Calculated properties

PBE+D3(BJ) gives substitutional vanadium on the tungsten site in hexagonal ordered W0.5Mo0.5S2 (P-6m2, #187) (site fraction 1/4) a substitution energy of -0.08 eV.
DFT-PBEsol gives Pb substituting for Ga (site 2 of 2) in Ga3AlP4 (Amm2) (1 in 12) (remark: doubtful: it includes the strain energy of another functional's geometry) a substitution energy of 2.16 eV.
PET-OMAD-S (machine-learned potential) gives substitutional arsenic on the sulfur site (As_{S}) in a sheet of TiSSe (site fraction 1/12) a substitution energy of 1.97 eV.
LAK gives Sn substituting for Nb in K2NbSbO6 (Fm-3m) (1 in 4) (remark: doubtful: it includes the strain energy of another functional's geometry) a substitution energy of 6.45 eV.